HSE predicts that the H interstitial next to the H interstitial in monoclinic hafnium(IV) oxide [P2₁/c, no. 14] (μ_tot(q = 0) = 0 μB, μ_tot(q = -1) = 1 μB) (remark: one charge is never the lowest (negative U)) has an acceptor ionization energy (-1/0) of 5.56 eV and a (-1/0) charge transition level below the CBM of 0.16 eV.